Computed values

Crystal & Symmetry & System & Theory & Work function Φ [eV] \\
\hline
Sc$_{2}$OsRh intermetallic & Fm-3m, #225 & (111) facet & DFT-r2SCAN & 3.7 \\
WIr$_{3}$ intermetallic & Pm-3m, #221 & (111) facet & DFT-r2SCAN & 5.4 \\